Calculated properties

| formula | system | method | remark | result |
|---|---|---|---|---|
| amorphous InGaZnO_x (In/Ga/Zn molar ratio 1/3/6) | O atom (bonded to 1 Ga and 2 Zn; 3.47 Å from the defect) at interstitial H (charge +1; as a hydroxyl; nearest metals Zn at 2.2 Å, Zn at 2.4 Å, Zn at 2.4 Å, Ga at 2.6 Å and Zn at 2.8 Å) | LAK on r2SCAN geometries | such values missed their lab check; a learned potential made the glass; includes a lasting rearrangement of the glass | C_Q (e²qQ/h) of ¹⁷O 5.06 MHz |
| In-Zn-O in the amorphous phase (In:Zn at. ratio 1:3) | O atom (bonded to 2 In and 2 Zn; to 2 In and 1 Zn without the defect; 2.97 Å from the defect) at interstitial H (charge -1; as a hydroxyl; nearest metals Zn at 2.4 Å, Zn at 2.4 Å, In at 2.5 Å, In at 2.6 Å and Zn at 3.4 Å) | LAK on r2SCAN geometries | such values missed their lab check; a learned potential made the glass; it may ionize in a larger cell; metals trap two of the electrons, and in HSE06 such forms are almost never as stable as charge +1 | C_Q (e²qQ/h) of ¹⁷O 3.95 MHz |
| amorphous InGaZnO4 of low density (4.75 g/cm³) | O atom (bonded to 2 In, 1 Ga and 1 Zn; 3.50 Å from the defect) at an O vacancy holding one H (charge +1; as H on metal; the missing O was bonded to 2 In and 1 Ga; nearest metals Ga at 1.8 Å, In at 2.3 Å, In at 2.4 Å, Ga at 3.3 Å and Zn at 3.4 Å) | r²SCAN | such values missed their lab check; a learned potential made the glass; the sign means little, as η is near 1 | C_Q (e²qQ/h) of ¹⁷O 3.71 MHz; EFG asymmetry parameter η 0.96 |
| amorphous Ga2O3 | O atom (bonded to 4 Ga; 3.08 Å from the defect) at an O vacancy holding two H (charge +2; as one H on metal and a hydroxyl; the missing O was bonded to 3 Ga; nearest metals Ga at 1.8 Å, Ga at 1.9 Å, Ga at 2.2 Å, Ga at 2.8 Å and Ga at 2.9 Å) | r²SCAN | such values missed their lab check; a learned potential made the glass | C_Q (e²qQ/h) of ¹⁷O -2.12 MHz; EFG asymmetry parameter η 0.89 |
| amorphous In-Ga-Zn oxide (In:Ga:Zn = 2:1:1) | O atom (bonded to 1 In and 2 Ga at 1.82 to 2.11 Å), defect-free, quenched sample 3 | LAK on r2SCAN geometries | such values missed their lab check; a learned potential made the glass | C_Q (e²qQ/h) of ¹⁷O 3.07 MHz |
| amorphous InGaZnO_x (In/Ga/Zn molar ratio 4/1/1) | O atom (bonded to 2 In and 1 Zn at 1.98 to 2.09 Å), defect-free, melt-quenched sample 1 | HSE06 on r2SCAN geometries | such values missed their lab check; a learned potential made the glass | C_Q (e²qQ/h) of ¹⁷O 6.41 MHz |
| In-Ga-O in the amorphous phase (In:Ga at. ratio 2:1) | O atom (bonded to 2 In and 1 Ga at 1.84 to 2.24 Å), defect-free, melt-quenched sample 1 | HSE06 on r2SCAN geometries | such values missed their lab check; a learned potential made the glass | C_Q (e²qQ/h) of ¹⁷O 4.61 MHz |
| amorphous InGaZnO_x (In/Ga/Zn molar ratio 3/2/1) | O atom (bonded to 2 In and 1 Ga at 1.89 to 2.18 Å), defect-free, melt-quenched sample 1 | LAK on r2SCAN geometries | such values missed their lab check; a learned potential made the glass | C_Q (e²qQ/h) of ¹⁷O -2.73 MHz |
| amorphous In-Ga-Zn oxide (In:Ga:Zn = 3:1:2) | O atom (bonded to 1 Ga and 3 Zn; 2.84 Å from the defect) at an O vacancy (charge 0; the missing O was bonded to 2 In, 1 Ga and 1 Zn; nearest metals Ga at 1.5 Å, In at 1.9 Å, Zn at 2.0 Å, In at 2.6 Å and Ga at 3.0 Å) | HSE06 on r2SCAN geometries | such values missed their lab check; a learned potential made the glass | C_Q (e²qQ/h) of ¹⁷O -3.32 MHz |
| In-Zn-O in the amorphous phase (In:Zn at. ratio 1:2) | O atom (bonded to 1 In and 3 Zn at 1.96 to 2.30 Å), defect-free, melt-quenched sample 2 | r2SCAN with semicore states | such values missed their lab check; a learned potential made the glass | C_Q (e²qQ/h) of ¹⁷O 4.76 MHz |
| amorphous InGaZnO_x (In/Ga/Zn molar ratio 5/1/6) | O atom (bonded to 2 In and 2 Zn; 2.74 Å from the defect) at interstitial H (charge -1; as a hydroxyl; nearest metals Zn at 2.3 Å, Zn at 2.4 Å, In at 2.7 Å, In at 2.7 Å and In at 3.1 Å) | LAK on r2SCAN geometries | such values missed their lab check; a learned potential made the glass; metals trap two of the electrons, and in HSE06 such forms are almost never as stable as charge +1; includes a lasting rearrangement of the glass | C_Q (e²qQ/h) of ¹⁷O -2.11 MHz |
| amorphous InGaZnO_x (In/Ga/Zn molar ratio 2/1/3) | O atom (bonded to 1 In and 2 Ga; 3.24 Å from the defect) at interstitial H (charge -1; as H on metal; nearest metals In at 1.7 Å, Ga at 2.6 Å, Zn at 2.7 Å, Ga at 2.8 Å and Zn at 3.1 Å) | HSE06 on r2SCAN geometries | such values missed their lab check; a learned potential made the glass; usually not the lowest form at this charge; includes a lasting rearrangement of the glass | C_Q (e²qQ/h) of ¹⁷O 4.79 MHz |